First-principles data

Compound & System & Theory & Remark & Change in work function on coating [eV] \\
\hline
bare Ru(0001) & ordered monolayer of the amine C10H6F17N (R-NH2 → RNH2*, R = 1H,1H,2H,2H-perfluorodecyl), 2.27 molecules per nm², 1 per cell & r²SCAN+rVV10 on rev-vdW-DF2 geometries & this kind of calculation missed its lab check; such changes were mostly too negative & -1.10 \\